## zinc oxide (Zn2O) (Cmc2_1, #36)
DFT-r2SCAN results
crystallographic density D_x: 6.18 g/cm^3
decomposition energy (negative if stable): 28 meV per atom
atomisation energy per atom: 2.99 eV atom⁻¹
total density of states (TDOS) at E_F: 0.08 per eV per atom

## cesium copper gallium telluride (Cs4CuGaTe4) (P-1, #2)
r2SCAN+rVV10 results
G: 5 GPa
Young modulus: 14 GPa